Simulation summary

Pmn21-HfO2 (polar orthorhombic) as a freestanding (011) slab 4 cation layers thick, indexed on a 3.4 × 5.1 × 3.8 Å cell, bare, faces named by its polarization as cut by r2SCAN+rVV10 (remark: not checked against measurements; the film left that phase as it relaxed, and what it became depends on the search) -> average bond length d_avg of O coordinated to 2 metal atoms at the surface with negative polarization charge 1.98 Å, average partial charge (Bader) of O with cation coordination number 2 at the negative polar surface -1.22 e, average bond length d_avg of O coordinated to 3 metal atoms at the surface with negative polarization charge 2.13 Å, average partial charge (Bader) of O with cation coordination number 3 at the negative polar surface -1.33 e, average bond length d_avg of O coordinated to 4 metal atoms at the surface with negative polarization charge 2.19 Å, average partial charge (Bader) of O with cation coordination number 4 at the negative polar surface -1.36 e
freestanding (010)-oriented monoclinic Hf0.5Zr0.5O2 (P21/c) thin film with a thickness of 8 cation layers, Hf and Zr in alternate planes, bare by r2SCAN+rVV10 (remark: not checked against measurements) -> mean bond length of oxygen with 2 cation neighbours on the face of higher vacuum level E_vac 1.98 Å, average Bader charge of O bonded to 2 cations at the surface with the higher vacuum level -1.24 e, mean bond length of oxygen with 4 cation neighbours on the face of higher vacuum level E_vac 2.22 Å, average Bader charge of O bonded to 4 cations at the surface with the higher vacuum level -1.37 e
free-standing (111) slab of polar orthorhombic (Pca21) ZrO2 with 6 cation layers, polar axis c, bare by r2SCAN+rVV10 (remark: not checked against measurements) -> average bond length d_avg of O coordinated to 2 metal atoms at the surface with negative polarization charge 2.00 Å, average partial charge (Bader) of O with cation coordination number 2 at the negative polar surface -1.25 e, average bond length d_avg of O coordinated to 3 metal atoms at the surface with negative polarization charge 2.15 Å, average partial charge (Bader) of O with cation coordination number 3 at the negative polar surface -1.34 e, average bond length d_avg of O coordinated to 4 metal atoms at the surface with negative polarization charge 2.21 Å, average partial charge (Bader) of O with cation coordination number 4 at the negative polar surface -1.34 e
self-supporting (100)-cut sheet of tetragonal anatase (I41/amd) TiO2 made up of 4 layers of cations, bare by r2SCAN+rVV10 (remark: not checked against measurements) -> mean d(M–O_2c) at the surface 1.82 Å, ⟨q_Bader⟩ of surface O_2c -1.02 e, mean d(M–O_3c) at the surface 1.98 Å, ⟨q_Bader⟩ of surface O_3c -1.24 e